With PBEsol, we obtain for the Pt solute–vacancy exchange jump into a neighboring Nb site of Nb (Im-3m, #229) (jump distance 2.86 Å, fractional displacement (0.5, 0.5, 0.5)) (remark: not checked against measurements) a migration energy Em of 1.40 eV.
With r²SCAN, we obtain for the jump of one solute Cu atom into a neighboring Ru vacancy in Ru (P63/mmc) (2.7 Å jump with fractional vector 1, 1, 0) (remark: not checked against measurements) a migration energy Em of 1.16 eV.